Calculated properties

[PET-OMat-S (machine-learned potential)] GaAl4As5 in R3m, -0.5% (11-20) biaxial strain: E_strained − E_unstrained = 0.493 meV per atom, ⟨σ∥⟩ (tension positive) = -0.691 GPa